{"compound": "C54 TiSi2", "space_group": "Fddd", "system": "Cd substituting for Ti, 1 in 12", "method": "DFT-PBEsol", "DOS near EF (about ±0.4 eV) [states/eV per atom]": 0.371}
{"compound": "monoclinic Li4Ba3Bi4", "space_group": "C2/m", "system": "neutral bismuth monovacancy (6-fold site), periodic cell with 33 atoms", "method": "r2SCAN+SOC", "DOS near EF (about ±0.4 eV) [states/eV per atom]": 0.164}
{"compound": "monoclinic Bi5S7", "space_group": "C2/m", "method": "DFT-HSE06", "DOS near EF (about ±0.4 eV) [states/eV per atom]": 0.271}
{"compound": "monoclinic Nb2Te3", "space_group": "C2/m", "method": "MN15-L", "DOS near EF (about ±0.4 eV) [states/eV per atom]": 0.549}
{"compound": "tetragonal Zr6Pb2O", "space_group": "P4/mnc", "system": "neutral native oxygen interstitial, periodic cell with 36 atoms", "method": "DFT (LDA)", "DOS near EF (about ±0.4 eV) [states/eV per atom]": 0.734}
{"compound": "FeSi-type PtAl", "system": "substitutional chromium on the platinum site, 1/32 substitution", "method": "DFT-PBEsol", "DOS near EF (about ±0.4 eV) [states/eV per atom]": 0.196, "near-EF spin polarization [%]": -0.16, "net spin magnetization integrated over the cell [μ_B]": 4.489, "largest atomic spin magnetic moment [μ_B]": 3.306}
{"compound": "triclinic Sr2ZrTaO6", "space_group": "P-1", "system": "neutral oxygen monovacancy (site 1 of 3), periodic cell with 30 atoms", "method": "HISS", "DOS near EF (about ±0.4 eV) [states/eV per atom]": 0.206}
{"compound": "La2NiCuSi4", "space_group": "C2", "method": "r2SCAN+SOC", "DOS near EF (about ±0.4 eV) [states/eV per atom]": 0.298}
{"compound": "monoclinic Nb6Mo5Al", "space_group": "C2/m", "system": "substitutional zirconium on the niobium site (next to 2 Al, 6 Mo and 6 Nb), 1/12 substitution", "method": "r2SCAN+SOC", "DOS near EF (about ±0.4 eV) [states/eV per atom]": 0.648}
{"compound": "MgLa2Sn9", "space_group": "P4/mmm", "system": "neutral Sn vacancy (site 2 of 4), 24-atom cell", "method": "DFT-PBEsol", "DOS near EF (about ±0.4 eV) [states/eV per atom]": 0.547}
{"compound": "Ga2InB3AsSb5", "space_group": "Pmm2", "method": "DFT-r2SCAN", "DOS near EF (about ±0.4 eV) [states/eV per atom]": 0.070, "mixing energy relative to Ga2B4AsSb5 and Ga2In4AsSb5 in the Pmm2 structure [meV atom⁻¹]": 117.5}
{"compound": "orthorhombic WRu6Al5", "space_group": "Cmmm", "method": "revTPSS", "DOS near EF (about ±0.4 eV) [states/eV per atom]": 0.538}
{"compound": "cubic RhCu7", "space_group": "Fm-3m", "system": "neutral interstitial nitrogen, periodic cell with 32 atoms", "method": "DFT-PBEsol", "DOS near EF (about ±0.4 eV) [states/eV per atom]": 0.399}
{"compound": "cubic NbV2", "space_group": "Fd-3m", "system": "substitutional tungsten on the niobium site, 1/8 substitution", "method": "HSE12", "DOS near EF (about ±0.4 eV) [states/eV per atom]": 0.851}
{"compound": "monoclinic RuCo2Ni3Al6", "space_group": "P2/m", "system": "substitutional indium on the aluminum site (site 2 of 3), dopant: In, 4.17%", "method": "DFT-HSE06", "DOS near EF (about ±0.4 eV) [states/eV per atom]": 0.256, "near-EF spin polarization [%]": 0.89, "net spin magnetization integrated over the cell [μ_B]": 9.82, "largest atomic spin magnetic moment [μ_B]": 1.423}
{"compound": "Ti2Sn", "space_group": "P63/mmc", "method": "r2SCAN+rVV10", "DOS near EF (about ±0.4 eV) [states/eV per atom]": 0.758}
{"compound": "rock-salt zirconium nitride", "space_group": "Fm-3m", "method": "mBEEF", "DOS near EF (about ±0.4 eV) [states/eV per atom]": 0.322}
{"compound": "trigonal TaSn3S2Se6", "space_group": "P3m1", "method": "TM", "DOS near EF (about ±0.4 eV) [states/eV per atom]": 0.210}
{"compound": "triclinic Zr5S2", "space_group": "P-1", "system": "neutral interstitial hydrogen, periodic cell with 28 atoms", "method": "HSE12s", "DOS near EF (about ±0.4 eV) [states/eV per atom]": 0.519}
{"compound": "trigonal Ru2Rh3Co5", "space_group": "P3m1", "method": "WC", "DOS near EF (about ±0.4 eV) [states/eV per atom]": 1.214, "near-EF spin polarization [%]": -11.68, "largest atomic spin magnetic moment [μ_B]": 1.740}
{"compound": "monoclinic Pt7PdGe3Si5", "space_group": "Pm", "system": "neutral germanium monovacancy (next to 2 Ge, 2 Pd and 4 Pt), periodic cell with 32 atoms", "method": "DFT-r2SCAN", "DOS near EF (about ±0.4 eV) [states/eV per atom]": 0.232}
{"compound": "hexagonal Mg14MnGa", "space_group": "P-6m2", "system": "neutral manganese-on-magnesium antisite (next to 12 Mg), periodic cell with 48 atoms", "method": "DFT-PBEsol", "DOS near EF (about ±0.4 eV) [states/eV per atom]": 0.481, "near-EF spin polarization [%]": -27.57, "net spin magnetization integrated over the cell [μ_B]": 14.22, "largest atomic spin magnetic moment [μ_B]": 3.848}
{"compound": "tetragonal Sc12TiIn3", "space_group": "P4/mmm", "method": "DFT-HSE06", "DOS near EF (about ±0.4 eV) [states/eV per atom]": 1.056}
{"compound": "monoclinic Y2Ni6AlTl3", "space_group": "C2/m", "method": "TM", "DOS near EF (about ±0.4 eV) [states/eV per atom]": 0.871}